First-principles data

creedite (Ca₃Al₂(SO₄)(OH)₂F₈·2H₂O) by r²SCAN -> Al 3p orbital occupancy per atom 0.5, occupied Al 3p band centre relative to the VBM -4.11 eV, H 1s orbital occupancy per atom 0.3, occupied H 1s band centre relative to the VBM -6.31 eV, S 3p orbital occupancy per atom 1.2, occupied S 3p band centre relative to the VBM -5.61 eV
RbCe2Cl6 (space group C2/c) by r²SCAN+U -> electron DOS effective mass 13 m0, CB effective density of states at 300 K 1.1e+21 cm^-3, separation between the lowest conduction band and the next one of the same spin 0.00 eV, exchange splitting between the conduction band minima of the two spin channels 0.35 eV, hole effective mass 27 m0, valence-band density-of-states effective mass 12 m0